Simulation summary

α-cristobalite SiO2(101) with a single-silanol density of 4.9 nm⁻², band of the bend of OH bonded to Si (one mode per cell) at the reacting site after the step O-HfCl3* + MeOH → O-HfCl2(OMe)* + HCl (earlier: HfCl4 binds at O-H and loses Cl as HCl), supercell cross-section 1.6 nm² by GGA-PBEsol (remark: not checked against measurements; the product may have lower forms) -> infrared intensity per cell for polarization perpendicular to the surface 0.9 km/mol
amorphous Si3N4 with 4.3 NH2 and 4.3 NH per nm², band of the antisymmetric C-H stretch of CH3 bonded to N (the 2nd highest in wavenumber of 3 such; 4 modes per cell) at the reacting site after the step N-H* + Hf(NMe2)4 → N-Hf(NMe2)3* + HNMe2, 1.2 nm² cell by GGA-PBEsol (remark: not checked against measurements; one small patch, and a learned potential made the glass; the product may have lower forms) -> infrared intensity per cell for polarization perpendicular to the surface 11 km/mol